We ran DFT-r2SCAN on ordered Sr2Zn0.5Mg0.5 in P4/mmm and found that its lowest optical phonon at the zone centre (negative if imaginary) is 39.47 cm⁻¹.

We ran DFT (LDA) on TiZrSSe3 in P3m1 (on the lattice of TiPtSSe3) and found that its density of states within about 0.2 eV of the Fermi level is 0.223 states/eV per atom.

When LuCoPO in P4/nmm (+1.5% biaxial strain in the (001) plane, other dimensions held) is calculated with rMS-RPBEl, the density of states within about 0.2 eV of the Fermi level is 0.216 states/eV per atom, the spin polarisation near the Fermi level is 33.33 % and the largest spin moment on one atom is 0.539 μB.

We ran DFT-PBEsol on CaY2InO in P4/mmm and found that its phonon-limited resistivity at 300 K is 25.7 μΩ cm.

We ran r²SCAN+D4 on ordered Mg0.8Zn0.2Se in R3m and found that its electron effective mass is 0.20 electron masses.

We ran DFT-PBEsol on C1 N3 Nb3 Ti1 in P4mm and found that its bulk modulus is 320 GPa.

When As1 Ba1 Pt2 in I-42d is calculated with HISS, the bulk modulus is 83 GPa.

When SnGeO2 in P4mm (-4.5% biaxial strain in the (001) plane) is calculated with r²SCAN+rVV10 (remark: without LO-TO splitting), the highest zone-center phonon is 586 cm⁻¹.